DFT results

1. Mo2Co (space group I4/mcm), on the lattice of Ta2Co: DFT-PBEsol (remark: doubtful) Drude plasma energy (in the basal plane) 3.477 eV
2. FePt2Li (space group P4/mmm): DFT-PBEsol (remark: not the ground state) Drude plasma energy (in the basal plane) 5.877 eV, Drude plasma energy (along c) 6.231 eV, resistivity times mean free path, ρλ (mean over directions) 8.248 10⁻¹⁶ Ω m², resistivity times mean free path, ρλ (in the basal plane) 8.809 10⁻¹⁶ Ω m², resistivity times mean free path, ρλ (along c) 7.317 10⁻¹⁶ Ω m², Poisson's ratio (Hill average) 0.344